1. Hf6PtBi2 in P-62m: r2SCAN bulk modulus 126 GPa
2. tetragonal Y4AlSe2 in I4/mmm: r2SCAN bulk modulus 64 GPa
3. Nb8Os in I4/mmm: r2SCAN bulk modulus 197 GPa
4. cubic Lu2IrIn in Fm-3m: r²SCAN+rVV10 bulk modulus 114 GPa
5. monoclinic Ho5BTe4 in C2/m: r2SCAN bulk modulus 64 GPa
6. CoGa2O4 in Fd-3m: r2SCAN bulk modulus 198 GPa
7. orthorhombic MgCuAs in Pnma: PBEsol bulk modulus 86 GPa
8. triclinic C3S8 in P-1: r²SCAN+rVV10 bulk modulus 14 GPa
9. monoclinic Sr16MnV7O32 in C2/m: r²SCAN+U bulk modulus 134 GPa
10. tetragonal HfIr2 in I4_1/amd: r2SCAN bulk modulus 263 GPa
11. orthorhombic SrAlSiN3 in Pmn2_1: r²SCAN+rVV10 bulk modulus 174 GPa
12. orthorhombic La3BiO6 in Cmcm: r2SCAN bulk modulus 74 GPa
13. thortveitite-type magnesium pyroarsenate in C2/m: r²SCAN+U bulk modulus 116 GPa
14. matlockite-type lead fluoroiodide: r²SCAN+rVV10 bulk modulus 27 GPa
15. Cu11Mn13O32 in C2/m: r²SCAN+U bulk modulus 163 GPa
16. orthorhombic Ti4CN2 in Cmcm: r²SCAN+rVV10 bulk modulus 254 GPa